Computed values

ordered Hf₂Ge₀.₅Si₀.₅ in I422, #97, neutral V_Hf, 24-atom cell
functional: SCAN+rVV10
DOS near E_F (about ±0.4 eV): 0.653 states/eV per atom

HfNi₂Si₂ in I4/mmm, #139, Mn_Ni, 1 in 10
functional: r²SCAN-L
DOS near E_F (about ±0.4 eV): 0.540 states/eV per atom

Au₃PtZr₂ in P4mm, #99, Mo_Zr (next to 6 Au and 4 Pt), 1 in 8
functional: HSE06
DOS near E_F (about ±0.4 eV): 0.334 states/eV per atom
degree of spin polarisation around E_F: 15.79 %
total spin magnetic moment of the cell: 1.788 Bohr magnetons
maximum site-projected spin moment: 1.640 Bohr magnetons

AlPd₅Sc₂ in Pbam, #55, neutral Nᵢ, 32-atom cell
functional: r2SCAN
DOS near E_F (about ±0.4 eV): 0.384 states/eV per atom

Ni₃Si (trinickel silicide) in P6₃/mmc, #194, Al_Ni, 1 in 18
functional: PBEsol
DOS near E_F (about ±0.4 eV): 0.616 states/eV per atom

Al₂GaHf in F222, #22
functional: r2SCAN
DOS near E_F (about ±0.4 eV): 0.307 states/eV per atom

TaTi2WMo2 in P4/mmm
functional: vdW-DF3-opt1
DOS near E_F (about ±0.4 eV): 1.275 states/eV per atom

MnSe₈Ti₄ in I4̄m2, #119, neutral V_Ti, 26-atom cell
functional: HSE06
DOS near E_F (about ±0.4 eV): 0.081 states/eV per atom
degree of spin polarisation around E_F: 54.57 %
total spin magnetic moment of the cell: 9.999 Bohr magnetons
maximum site-projected spin moment: 4.315 Bohr magnetons